Calculated properties

Q: What does HSE12s give for a neutral vacancy on the Cl sublattice (V_Cl) in a sheet of LaH2Cl (supercell of 72 atoms)?
A: The computed maximum bandgap in the neighbourhood of the Fermi energy is 1.993 eV, the computed energy of the lowest unoccupied state relative to the highest occupied state is 0.994 eV, the total spin magnetic moment of the cell is 1 μ_B and the maximum atom-resolved spin moment is 0.047 μ_B.

Q: What does PBEsol give for InGaS2 in C2/c, no. 15 (remark: doubtful)?
A: The average nearest-neighbor distance ⟨dNN⟩ is 2.469 Å and the average distance d_avg from Ga to the 4 nearest atoms is 2.316 Å.

Q: What does r2SCAN+D3(BJ) give for a neutral Sb vacancy (site 1 of 2) in In2AsSb in P1 (32-atom cell)?
A: The total spin magnetic moment of the cell is 0.951 μ_B and the maximum atom-resolved spin moment is 0.156 μ_B.

Q: What does r2SCAN give for In incorporated on the Sn sublattice (In_Sn) in SnGe5 in Cm, no. 8 (substituted fraction x = 1/6) (remark: doubtful)?
A: The substitutional energy is 0.07 eV.